Simulation summary

Formula & Symmetry & Theory & Remark & Ba$_3$MgO–Ba$_3$PbO mixing energy (Pm$\bar{3}$m endmembers as reference) [meV atom⁻¹] \\
\hline
cubic Ba$_6$MgPbO$_2$ & Fm$\bar{3}$m, no. 225 & HSE06 & doubtful & 34.34 \\